- tetragonal CaSn2As (No. 123): RPA@r2SCAN energy of formation -0.36 eV/atom
- tetragonal ZrIrCuZn (No. 119): BEEF-vdW energy of formation -0.40 eV/atom
- orthorhombic RuPtAl2 (No. 47): DFT-LDA energy of formation -0.91 eV/atom
- GdGa3O6 (C2/m): HSE energy of formation -2.28 eV/atom